DFT results

In2GaAlP2As2 (Pm), Pm ordered phase, 46% dissimilar pairs; PBE+D3(BJ) (remark: doubtful: it includes the strain energy of another functional's geometry); energy relative to the Pm ordering with 62% unlike pairs: 19.82 meV per atom